F5 In1 Mg1 [Immm, #71]
functional: r2SCANh
theoretical band gap: 5.7 eV

Al1 Mo5 [Cmmm, #65], biaxial ε∥ = +1.5%, (010) plane
functional: r2SCAN+SOC
theoretical band gap: 0.0 eV